We ran WC on orthorhombic barium hafnium sulfide (No. 65) and found that its calculated largest gap near E_F is 0.635 eV and its calculated gap between the highest occupied and lowest unoccupied levels is 0.635 eV.